Task: estimate the DFT-PBEsol result for Rb4AuHCl2 [P2/m].
Answer: Debye temperature derived from elastic moduli 141.1 K

Task: estimate the DFT-PBEsol result for hexagonal TiAg$_2$ [P6/mmm].
Answer: Debye temperature derived from elastic moduli 289.7 K

Q: What does DFT-PBEsol give for orthorhombic ScIrGa$_2$ [Cmcm]?
A: The Debye temperature derived from elastic moduli is 256.8 K.

Q: What does DFT-PBEsol give for tetragonal Li$_2$Cu$_2$TiS$_4$ [I$\bar{4}$2m]?
A: The Debye temperature derived from elastic moduli is 306.2 K.

Q: What does DFT-PBEsol give for monoclinic SnPbSi$_2$O$_8$ [P2/m]?
A: The Debye temperature derived from elastic moduli is 598.8 K.

Q: What does DFT-PBEsol give for PbMg4Se5 [Imm2]?
A: The Debye temperature derived from elastic moduli is 137.8 K.

Task: estimate the DFT-r2SCAN result for BaSr2La [P4/mmm].
Answer: Debye temperature derived from elastic moduli 126.0 K

Task: estimate the DFT-PBEsol result for monoclinic LiBaBO$_3$ [C2/m].
Answer: Debye temperature derived from elastic moduli 298.6 K

Q: What does DFT-r2SCAN give for tetragonal Mo$_2$RhNi [P4/mmm]?
A: The Debye temperature derived from elastic moduli is 467.0 K.

Task: estimate the DFT-HSE06 result for tetragonal WRu$_3$ [I4/mmm].
Answer: Debye temperature derived from elastic moduli 507.8 K

Q: What does PET-OMat-S (machine-learned potential) give for orthorhombic In$_2$AlBAs$_4$ [Amm2]?
A: The Debye temperature derived from elastic moduli is 282.3 K.

Task: estimate the DFT-PBEsol result for monoclinic VWGe$_4$ [C2/m].
Answer: Debye temperature derived from elastic moduli 492.7 K

Q: What does DFT-PBEsol give for monoclinic Fr$_2$K$_3$Cl$_5$ [C2/m]?
A: The Debye temperature derived from elastic moduli is 146.5 K.

Q: What does DFT-PBEsol give for rhombohedral YPdGa$_2$ [R$\bar{3}$m]?
A: The Debye temperature derived from elastic moduli is 288.3 K.

Q: What does DFT-PBEsol give for tetragonal Mg$_2$PbSiP$_4$ [I$\bar{4}$]?
A: The Debye temperature derived from elastic moduli is 315.3 K.

Task: estimate the DFT-PBEsol result for tetragonal TiHfIr$_2$ [P4/mmm].
Answer: Debye temperature derived from elastic moduli 307.0 K

Task: estimate the HISS result for NbCu [P63/mmc].
Answer: Debye temperature derived from elastic moduli 312.9 K

Task: estimate the DFT-PBEsol result for tetragonal NiCuAl$_2$ [P4/mmm].
Answer: Debye temperature derived from elastic moduli 484.9 K

Task: estimate the DFT-HSE06 result for orthorhombic Mg$_2$Rh$_3$In [Cmmm].
Answer: Debye temperature derived from elastic moduli 400.9 K

Task: estimate the DFT-PBEsol result for In2GaAl2Sb5 [I-4m2].
Answer: Debye temperature derived from elastic moduli 235.2 K

Task: estimate the DFT-PBEsol result for orthorhombic HfPb$_2$GeO$_8$ [Cmm2].
Answer: Debye temperature derived from elastic moduli 422.5 K

Q: What does HISS give for monoclinic CaCoS$_2$O$_8$ [C2/m]?
A: The Debye temperature derived from elastic moduli is 460.6 K.

Task: estimate the DFT-PBEsol result for trigonal BaMg$_2$S$_3$ [P$\bar{3}$m1].
Answer: Debye temperature derived from elastic moduli 363.6 K

Q: What does DFT-PBEsol give for trigonal Sr$_2$Zn$_2$O$_2$SeTe [P3m1]?
A: The Debye temperature derived from elastic moduli is 273.2 K.

Task: estimate the DFT-PBEsol result for trigonal HgZn$_5$Te$_6$ [P3m1].
Answer: Debye temperature derived from elastic moduli 202.4 K

Q: What does DFT-PBEsol give for rhombohedral BeZn$_4$S$_3$Te$_2$ [R3m]?
A: The Debye temperature derived from elastic moduli is 296.7 K.

Q: What does DFT-PBEsol give for monoclinic SnPbMg$_2$SeTe$_3$ [Pm]?
A: The Debye temperature derived from elastic moduli is 150.7 K and the direction-averaged hole mass m$_h$ (harmonic mean) is 0.554 m₀.

Q: What does MACE-MPA-0 (machine-learned potential) give for tetragonal MnMg$_3$Se$_4$ [P$\bar{4}$2m]?
A: The Debye temperature derived from elastic moduli is 243.5 K.

Q: What does DFT-PBEsol give for HgGe2ZnTe4 [C2/m]?
A: The Debye temperature derived from elastic moduli is 193.8 K.

Q: What does DFT-PBEsol give for hexagonal Fe$_3$Zn [P$\bar{6}$m2]?
A: The Debye temperature derived from elastic moduli is 590.2 K.

Task: estimate the DFT-PBEsol result for monoclinic Li$_2$WOF$_5$ [Cm].
Answer: Debye temperature derived from elastic moduli 387.9 K

Q: What does B3LYP give for monoclinic Mg$_2$BN$_2$Cl [C2/c]?
A: The Debye temperature derived from elastic moduli is 498.1 K.